First-principles data

At the r²SCAN level, Nb2BS MAX phase (partner: Al(001)) shows an adhesion work on the Al(001) surface (r2SCAN meta-GGA) of 0.93 J m-2, a wetting ratio Wad/2γ with Al(001) (r²SCAN) of 0.43 and a specific interfacial energy in contact with aluminum (001) using the r2SCAN functional of 1.52 J m-2.